Q: What does r²SCAN on r²SCAN+rVV10 geometries give for the 180° domain wall on (010) in polar orthorhombic (Pca21) Zr0.875Ce0.125O2 (tetragonal mode unchanged in sign across the wall, no offset between polar layers, one random occupation of a 216-site cell) (remark: not checked against measurements; the walls aren't all flat)?
A: The wall energy is 177 mJ/m².

Task: estimate the HSE06 on r²SCAN+rVV10 geometries result for the 180° domain wall on (010) in polar orthorhombic (Pca21) ZrO2 (Pbca-like wall (tetragonal mode reversed, polar layers in register), εa = +3%, εb = 0%) (remark: not checked against measurements).
Answer: wall energy 54 mJ/m²